First-principles data

Ru3W (No. 59); r2SCAN; unscreened plasma energy of free electrons 5.44 eV; least unscreened plasma energy over polarisations 4.55 eV; lowest plasmon 11.04 eV; sunlight absorbed by an opaque piece 33 %; daylight through a 10 nm film 11 %; width of hyperbolic range 0.00 eV
Sn2Co4ScGe4 (No. 121); r2SCAN; unscreened plasma energy of free electrons 2.56 eV; least unscreened plasma energy over polarisations 2.06 eV; lowest plasmon 17.31 eV; sunlight absorbed by an opaque piece 51 %; daylight through a 10 nm film 19 %; width of hyperbolic range 0.00 eV
Pt2CuB (Cmcm); r2SCAN; unscreened plasma energy of free electrons 4.99 eV; least unscreened plasma energy over polarisations 4.24 eV; lowest plasmon 18.87 eV; sunlight absorbed by an opaque piece 41 %; daylight through a 10 nm film 19 %; width of hyperbolic range 0.00 eV
Au3Na2Si2 (No. 12); r2SCAN; unscreened plasma energy of free electrons 4.30 eV; least unscreened plasma energy over polarisations 2.89 eV; lowest plasmon 10.91 eV; sunlight absorbed by an opaque piece 47 %; daylight through a 10 nm film 31 %; width of hyperbolic range 0.00 eV
Au2Pt5La5 (No. 12); r2SCAN; unscreened plasma energy of free electrons 2.90 eV; least unscreened plasma energy over polarisations 2.37 eV; lowest plasmon 11.82 eV; sunlight absorbed by an opaque piece 48 %; daylight through a 10 nm film 35 %; width of hyperbolic range 0.00 eV
ZnRhNi2Sc4 (No. 166); r2SCAN; unscreened plasma energy of free electrons 4.71 eV; lowest plasmon 13.38 eV; plasmonic quality −ε1/ε2 at 633 nm 0.14; sunlight absorbed by an opaque piece 42 %; daylight through a 10 nm film 43 %; width of hyperbolic range 0.00 eV
ScCu2Ga3 (Immm); r2SCAN; unscreened plasma energy of free electrons 4.13 eV; least unscreened plasma energy over polarisations 3.27 eV; lowest plasmon 14.54 eV; plasmonic quality −ε1/ε2 at 633 nm 0.20; sunlight absorbed by an opaque piece 36 %; daylight through a 10 nm film 16 %
La5SiTe4 (No. 87); r²SCAN+rVV10; unscreened plasma energy of free electrons 3.85 eV; least unscreened plasma energy over polarisations 3.71 eV; lowest plasmon 1.27 eV; width of clear window above plasmon 0.00 eV; sunlight absorbed by an opaque piece 62 %; daylight through a 10 nm film 58 %
Pd2BaGe (No. 166); r2SCAN; unscreened plasma energy of free electrons 5.75 eV; least unscreened plasma energy over polarisations 1.65 eV; lowest plasmon 9.88 eV; plasmonic quality −ε1/ε2 at 633 nm 0.01; sunlight absorbed by an opaque piece 41 %; daylight through a 10 nm film 40 %
ordered Sr0.5Ca0.5Ir2 (No. 216); r2SCAN; unscreened plasma energy of free electrons 3.73 eV; lowest plasmon 7.09 eV; plasmonic quality −ε1/ε2 at 633 nm 0.41; sunlight absorbed by an opaque piece 32 %; daylight through a 10 nm film 14 %; mean interband ε2 from 800 to 2500 nm 48
Sc2ZrZn5 (I4/mmm); r2SCAN; unscreened plasma energy of free electrons 2.89 eV; least unscreened plasma energy over polarisations 2.69 eV; lowest plasmon 14.02 eV; sunlight absorbed by an opaque piece 45 %; daylight through a 10 nm film 24 %; width of hyperbolic range 0.00 eV
Zn4PdRh3 (No. 139); r2SCAN; unscreened plasma energy of free electrons 5.27 eV; least unscreened plasma energy over polarisations 4.89 eV; lowest plasmon 19.11 eV; plasmonic quality −ε1/ε2 at 633 nm 0.12; sunlight absorbed by an opaque piece 38 %; daylight through a 10 nm film 27 %
GaRuCoTa (No. 216); r2SCAN; unscreened plasma energy of free electrons 2.97 eV; lowest plasmon 19.79 eV; sunlight absorbed by an opaque piece 52 %; daylight through a 10 nm film 22 %; mean interband ε2 from 800 to 2500 nm 17
NdTe2 (neodymium ditelluride) (No. 129); r²SCAN+rVV10; unscreened plasma energy of free electrons 4.86 eV; least unscreened plasma energy over polarisations 0.50 eV; lowest plasmon 15.57 eV; sunlight absorbed by an opaque piece 54 %; daylight through a 10 nm film 60 %; width of hyperbolic range 1.21 eV
InCoLa4 (No. 12); r2SCAN; unscreened plasma energy of free electrons 1.87 eV; least unscreened plasma energy over polarisations 1.69 eV; lowest plasmon 10.66 eV; plasmonic quality −ε1/ε2 at 633 nm 0.17; sunlight absorbed by an opaque piece 39 %; daylight through a 10 nm film 22 %
Al3Zn5Ba2 (No. 115); r2SCAN; unscreened plasma energy of free electrons 4.38 eV; least unscreened plasma energy over polarisations 3.55 eV; lowest plasmon 11.21 eV; plasmonic quality −ε1/ε2 at 633 nm 0.16; sunlight absorbed by an opaque piece 37 %; daylight through a 10 nm film 23 %
Sc5NbC4 (C2/m); r2SCAN; unscreened plasma energy of free electrons 1.99 eV; least unscreened plasma energy over polarisations 1.49 eV; lowest plasmon 12.73 eV; plasmonic quality −ε1/ε2 at 633 nm 0.08; sunlight absorbed by an opaque piece 53 %; daylight through a 10 nm film 38 %
SrMg5Al2 (Immm); r2SCAN; unscreened plasma energy of free electrons 4.56 eV; least unscreened plasma energy over polarisations 4.48 eV; lowest plasmon 11.06 eV; plasmonic quality −ε1/ε2 at 633 nm 0.38; sunlight absorbed by an opaque piece 33 %; daylight through a 10 nm film 16 %
La6AsP3S2 (C2/m); r²SCAN+rVV10; unscreened plasma energy of free electrons 3.71 eV; least unscreened plasma energy over polarisations 3.65 eV; lowest plasmon 1.25 eV; width of clear window above plasmon 0.36 eV; sunlight absorbed by an opaque piece 64 %; daylight through a 10 nm film 57 %
CuMgBa (No. 189); r2SCAN; unscreened plasma energy of free electrons 3.05 eV; least unscreened plasma energy over polarisations 2.76 eV; lowest plasmon 9.26 eV; plasmonic quality −ε1/ε2 at 633 nm 0.81; sunlight absorbed by an opaque piece 36 %; daylight through a 10 nm film 42 %
PbCdYb2 (No. 225); r2SCAN; unscreened plasma energy of free electrons 3.33 eV; lowest plasmon 9.41 eV; plasmonic quality −ε1/ε2 at 633 nm 0.24; sunlight absorbed by an opaque piece 38 %; daylight through a 10 nm film 24 %; mean interband ε2 from 800 to 2500 nm 40
Sn3In3Y2 (No. 47); r2SCAN; unscreened plasma energy of free electrons 6.47 eV; lowest plasmon 12.95 eV; plasmonic quality −ε1/ε2 at 633 nm 0.68; sunlight absorbed by an opaque piece 25 %; daylight through a 10 nm film 18 %; width of hyperbolic range 0.00 eV
In5Sc4Ba (No. 123); r2SCAN; unscreened plasma energy of free electrons 3.18 eV; least unscreened plasma energy over polarisations 1.86 eV; lowest plasmon 11.70 eV; plasmonic quality −ε1/ε2 at 633 nm 0.12; sunlight absorbed by an opaque piece 43 %; daylight through a 10 nm film 25 %
SnAu2Mg8 (No. 8); r2SCAN; unscreened plasma energy of free electrons 4.79 eV; least unscreened plasma energy over polarisations 4.43 eV; lowest plasmon 11.71 eV; plasmonic quality −ε1/ε2 at 633 nm 0.51; sunlight absorbed by an opaque piece 28 %; daylight through a 10 nm film 16 %